Computed values

| Formula | Space group | Theory | Remark | Highest-frequency Γ mode without LO–TO splitting [1/cm] |
|---|---|---|---|---|
| rhombohedral SnPb<sub>4</sub>Se<sub>4</sub>Te | R3m | LDA | without LO-TO splitting | 153 |
| tetragonal V<sub>2</sub>Mn<sub>3</sub>Al | P4/mmm | PBEsol | without LO-TO splitting | 349 |